Computed values

1. corundum (Al2O3), P in an interstitial position (P(i)): r²SCAN with HSE06 band edges (remark: a lower state may be missing; not converged with the cell's size; an unsure finite-size correction) zero phonon line (electron capture at charge +4) 5.83 eV, relaxation energy (electron capture at charge +4) 2.65 eV, mean phonon energy (electron capture at charge +4) 79 meV, classical barrier to nonradiative capture (electron capture at charge +4) 0.96 eV, emission width at 300 K (electron capture at charge +4) 1.13 eV
2. slab model of the orthorhombic Pca21 ZrO2 (011) surface (free-standing, 8 cation layers), c-axis polarization, 38 Å² cell, 2 H2O added to each surface, 1 H⁺ relocated from the positively poled to the negatively poled surface: r²SCAN on r²SCAN+rVV10 geometries (remark: not checked against measurements; rough, as the bare film leaves this phase) energy change from the bare film (per cell, taking up H2O, negative if favorable) -4.921 eV
3. low-density a-InGaZnO4 (ρ = 5.53 g/cm³), O atom (bonded to 1 In, 2 Ga and 1 Zn at 1.85 to 2.60 Å), melt-quench model no. 3, without defects: HSE06 on r²SCAN geometries (remark: such values missed their lab check; a learned potential made the glass) quadrupole coupling C_Q of ¹⁷O -3.42 MHz
4. the aqueous cleavage of the Si-O bond of Si(OH)3-OCH3 (a cluster model of deposited SiO2) by acid hydrolysis with H3O⁺, 3 further explicit waters, etchant at 1 mol/L, associative path: ωB97M-V/SMD//B3LYP-D4 (remark: this method missed its lab check; probably too high, as the hydronium must stay beside the bond) Gibbs energy of the reactant complex relative to the separated reactants (25 °C) 26.1 kJ/mol, Gibbs energy of the first transition state relative to the separated reactants (Si-O forms and H transfer, 25 °C) 67.1 kJ/mol, Gibbs energy of the intermediate relative to the separated reactants (adduct, 25 °C) 55.6 kJ/mol, Gibbs energy of the second transition state relative to the separated reactants (Si-O breaks and H transfer, 25 °C) 64.6 kJ/mol, Gibbs energy of the product complex relative to the separated reactants (25 °C) 27.8 kJ/mol
5. a-SiO2 with an areal fluorine density of 4.1×10¹⁴ cm⁻², etch step (*O)2SiF2 + Cl(g) → (*O)SiClF2 + *O• (Cl• breaking the Si-O back bond, from the Si side; once the site has reacted with 1 HF), bonded neighbors of one Si in the initial state: F (1.56 Å), F (1.57 Å), O (1.60 Å), O (1.60 Å), lateral cell area 1.45 nm²: r²SCAN+rVV10 (remark: this method missed its lab check on barriers; one patch of a glass that a learned potential made; one site of one small amorphous model; semilocal DFT tends to lower or remove radicals' barriers; the surface is metastable, as it has a lower form) activation barrier (from the adsorbed state) 1.22 eV, reverse barrier 0.03 eV, overall barrier (largest rise from any state to a later one) 1.22 eV
6. F atom loss from gaseous SiF3(NH2) to form SiF2(NH2): ωB97M-V//ωB97X-D3(BJ) (remark: not checked against measurements) bond dissociation energy at 0 K 7.04 eV
7. gas-phase reaction Sn(NHtBu)4 → Sn(NH2)(NHtBu)3 + Me2C=CH2: ωB97M-V//PBE0-D3(BJ) (remark: not checked against measurements) reaction enthalpy at 298 K 65.3 kJ/mol, Gibbs energy of reaction at 298 K and 1 bar 5 kJ/mol, Gibbs energy of reaction at 500 K and 1 bar -37 kJ/mol, Gibbs energy of reaction at 700 K and 1 bar -80 kJ/mol
8. diamond cubic Si in Fd-3m, Ag on Si's site, charge +1, no free-carrier scattering, 1e20 defects/cm³, 300 K, relaxation-time approximation: PBEsol (partly with r²SCAN force constants) + T-matrix and Boltzmann transport (remark: the same calculation in r2SCAN missed its lab check on dopants that give free carriers; may not be converged in the phonon mesh; rough, as its electronic state depends on the k-points; the force constants are rough; sensitive to a small gap between the defect's levels) phonon frequency (below which 50% of the heat is carried) 2.7 THz, phonon mean free path (below which 50% of the heat is carried) 61 nm
9. atomic F coadsorbed with 11.9 preadsorbed O atoms per nm² on Rh(111), 1.01 nm² surface supercell: rev-vdW-DF2 shortest bond from adsorbate F to surface Rh 1.93 Å
10. one nitrogen atom substituting for silicon in the uppermost plane of the silicon-terminated (112) face of tetragonal WSi2, off-site relaxation of N: BEEF-vdW on rescaled rev-vdW-DF2 geometries (remark: the same calculation in rev-vdW-DF2 missed its lab check on pure metals) substitution energy (N taken from gaseous NH3 minus 3/2 H2, Si returned to solid Si) 1.33 eV, segregation energy (from the like site 4.4 Å deep, negative if this site is favored) -2.90 eV
11. C in Fd-3m, interstitial H, net spin 1 μB at charge 0 and 0 μB at charge -1: DFT-r2SCAN (remark: such barriers missed their lab check, and real ones can be far lower) classical capture barrier from the configuration-coordinate curves (electron capture at charge 0) 1.52 eV, Marcus capture barrier (electron capture at charge 0) 1.92 eV
12. isolated neutral N–Ar diatomic system, lowest-energy electronic solution found, vs. two non-interacting atoms: scalar-relativistic LDA (remark: not checked against measurements) interaction energy (0.8 Å apart) 72.65 eV, interaction energy (0.9 Å apart) 41.60 eV, interaction energy (1 Å apart) 24.05 eV, interaction energy (1.1 Å apart) 14.18 eV, interaction energy (1.2 Å apart) 8.647 eV, interaction energy (1.3 Å apart) 5.552 eV
13. free-standing (111) slab of cubic (Fm-3m) HfO2 with 5 cation layers, with 2 adsorbed H2O per face in a 44 Å² surface unit cell: PBEsol on r²SCAN+rVV10 geometries (remark: not checked against measurements) energy of the crystal that it was cut from relative to the bulk monoclinic (P21/c) phase 203.4 meV per cation
14. [Ce(C2H3O2)(OH)(H2O)5]⁺ in aqueous solution, dodecahedral, doublet, ligand bound by 2 carboxyl O; ligand, in any protonation state: acetate: ωB97M-V/SMD//B3LYP-D4 with 12 explicit outer waters total intrinsic atomic orbital charge on the outer waters 0.07 e
15. pristine W(110) compared to a-SiO2 with a surface OH density of 4.1 per nm², initial uptake of HfCl4 after the inhibitor diethyl disulfide (100 Pa; a layer with a one-molecule gap in each cell wherever it stays), p_precursor = 10 Pa: transition-state theory on optB88-vdW//r²SCAN+rVV10 (no better than guessing on published processes) (remark: r2SCAN+rVV10 missed its lab check on sticking probabilities; first steps on ideal surfaces, not a film's selectivity; one patch of a glass that a learned potential made; the slab has a lower form; this approach missed its lab check on selectivity; uptake on W(110) is rough) log10 of the uptake rate on W(110) over that on SiO2 (150 °C) 0.0, log10 of the uptake rate on W(110) over that on SiO2 (250 °C) 0.0, log10 of the uptake rate on W(110) over that on SiO2 (350 °C) -0.7
16. gaseous PH2Ph, name: phenylphosphine: ωB97X-D3(BJ) Hirshfeld charge on the P atom 0.06 e, Hirshfeld charge on each lone H on the central P -0.01 e, Hirshfeld charge on the phenyl ligand -0.04 e
17. Al3Y in P63/mmc, interstitial Al: RPBE (remark: not checked against measurements) effective formation energy (stoichiometric crystal at 300 °C) 3.05 eV
18. H transfer to the surface, SiH3OC(CH3)(CHC(CH3)(O))* → SiH2OC(CH3)(CHC(CH3)(O))* + H*, on Si-terminated CoSi2(111): harmonic transition-state theory on rev-vdW-DF2 (remark: this method missed its lab check on barriers; a lower, chelated state may have been missed; the saddle is mainly another motion than the bond's breaking) log10 of the forward rate constant in s⁻¹ (200 °C) 9.3, log10 of the forward rate constant in s⁻¹ (300 °C) 9.8, log10 of the forward rate constant in s⁻¹ (400 °C) 10.1
19. oxygen vacancy (V_O) close to the interface between amorphous Al2O3 and amorphous SiO2, with the Fermi level at the a-Al2O3 VBM and O2 molecules as reference state, 3.0 Å into a-SiO2 from interface 2, 2 silicon neighbors: HISS (remark: one site in one model; not checked against measurements) formation energy (charge +1) 2.95 eV, formation energy (charge 0) 5.94 eV
20. surface reaction SiCl3I* → SiCl3* + I* on the Ni-terminated δ-Ni2Si(100) surface (axes b < a < c): rev-vdW-DF2 (remark: not checked against measurements) reaction energy (each species adsorbed separately) -1.64 eV
21. Ga–As bond oxidation in Ga(OH)2(H2O)-AsH2 (GaAs cluster model) by aqueous H2O2, 1 mol L⁻¹ etchant, stepwise oxidation mechanism, no extra explicit waters: ωB97M-V/SMD//B3LYP-D4 (remark: this method missed its lab check; the change with temperature is unreliable; B3LYP-D4 and ωB97M-V disagree, so the saddle may be misplaced; probably too high, as this functional overestimates saddles with a long O-O bond; the metal has fewer neighbors than in many solids, so may react far more easily than its film; the metal may hold too few waters; ωB97M-V's barriers on metals are below measured ones) Gibbs energy barrier at 80 °C (largest rise from the reactants or any minimum reached first) 134.7 kJ/mol, log10 of the Eyring rate per bond in s⁻¹ (80 °C, 1 mol/L of etchant) -7.1
22. the aqueous cleavage of the Si-Cl bond of Si(SiH3)3-Cl (a cluster model of silicon after a halogen's etch) by water (helped by F⁻), 3 further explicit waters, etchant at 1 mol/L, direct path with no adduct: r²SCAN-D4/SMD//B3LYP-D4 (remark: this method missed its lab check) Gibbs energy of the reactant complex relative to the separated reactants (25 °C) 27.9 kJ/mol, Gibbs energy of the product complex relative to the separated reactants (25 °C) -22.8 kJ/mol
23. the reaction cyclo[CCHCHCHCHCH]* + O* → cyclo[CCCHCHCHCH]* + OH* on Ir(111): r²SCAN+rVV10//rev-vdW-DF2 (remark: the same calculation in rev-vdW-DF2 missed its lab check) activation barrier from the separately adsorbed reactants 1.65 eV
24. alpha-GeTe in R3m, As at the Ge position (AsGe): r²SCAN+rVV10 distance from the As atom to its nearest neighbour, Te (charge 0) 2.79 Å, displacement of the As atom from the lattice site (charge 0) 0.11 Å
25. gaseous In(acac)3⁺, doublet, cation of: tris(acetylacetonato)indium: ωB97X-D3(BJ) Hirshfeld charge on the In atom 0.70 e, least positive Hirshfeld charge on one acetylacetonato ligand -0.10 e, most positive Hirshfeld charge on one acetylacetonato ligand 0.49 e, Hirshfeld spin population on the In atom 0.01, lowest Hirshfeld spin population on one acetylacetonato ligand 0.00, highest Hirshfeld spin population on one acetylacetonato ligand 0.98
26. gaseous Si(CF3)Cl2, name: dichloro(trifluoromethyl)silicon: ωB97X-D3(BJ) Hirshfeld charge on the Si atom 0.29 e, Hirshfeld charge on the trifluoromethyl ligand -0.14 e, Hirshfeld charge on each Cl atom -0.08 e, Hirshfeld spin population on the Si atom 0.69, Hirshfeld spin population on the trifluoromethyl ligand 0.11, Hirshfeld spin population on each Cl atom 0.10
27. the reaction Al(CH2CHCH2)(N(CH3)2)2* → Al(CH2CHCH2)(N(CH3)2)* + N(CH3)2* on Al/Co-terminated CoAl(110): rev-vdW-DF2 (remark: this method missed its lab check) energy of the transition state relative to the gas-phase reactant -2.83 eV
28. breakup of the free negative ion InHI2⁻ into InHI and I⁻ fragments: ωB97M-V//ωB97X-D3(BJ) (remark: not checked against measurements) dissociation energy at 0 K 1.68 eV
29. reaction Ru(CH2CHCHCH2)(PhEt)* + O* → Ru(cyclo[C(CHCH3)CHCHCHCHCH])(CH2CHCHCH2)* + OH* on Ru(10-11), PhEt: ethylbenzene: harmonic transition-state theory on optB88-vdW//rev-vdW-DF2 (remark: the same calculation in rev-vdW-DF2 missed its lab check on barriers; a bond is so stretched that an adsorbate may be little more than its pieces; the barrier may be far too high, as the path may not begin at the reactant's lowest pose) log10 of the backward rate constant in s⁻¹ (300 °C, per site at unit coverages) 0.3
30. gas-phase dissociation tBuI → tBu + I, parent molecule: tert-butyl iodide: PBE0-D3(BJ)//ωB97X-D3(BJ) (remark: not checked against measurements) bond dissociation energy at 0 K 2.19 eV
31. gas-phase dissociative ionization e⁻ + InCl3(OMe2) → InCl2(OMe2)⁺ + Cl + 2 e⁻: ωB97M-V//ωB97X-D3(BJ) (remark: not checked against measurements) thermochemical threshold energy at 0 K 10.90 eV
32. gas-phase reaction CuCl(NCMe) → CuCl + MeCN, NCMe: acetonitrile: a collision-limit estimate on PBE0-D3(BJ) (remark: not checked against measurements) log10 of an upper bound on the high-pressure rate constant in s⁻¹ (200 °C) -1.6, log10 of an upper bound on the high-pressure rate constant in s⁻¹ (300 °C) 1.8, log10 of an upper bound on the high-pressure rate constant in s⁻¹ (400 °C) 4.1